Calculated properties

According to HSE06+D3(BJ), SnHf2Se4Te2 (space group C2/m) (remark: doubtful: it includes the strain energy of another functional's geometry) has a mixing enthalpy with respect to C2/m Hf3Se4Te2 and C2/m Sn3Se4Te2 of 59.91 meV per atom.